First-principles data

At the r2SCAN level, Co4NiSi10 [R-3m] (+4.5% shear strain between [1-100] and [0001]) shows a density of states within about 0.4 eV of the Fermi energy of 0.277 states/eV per atom, an elastic strain energy of 6.125 meV/atom and a τ of 3.471 GPa.
At the mBJ level, YAlO3 [Imma] (remark: doubtful) shows a m_h* (harmonic average over directions) of 1.206 mₑ.